First-principles data

Crystal	Space group	Functional	Hole mass (in the ab plane) [m_e]	Hole mass (along c) [m_e]
Hf2S3Se	P-3m1	r²SCAN+rVV10	2.1	0.31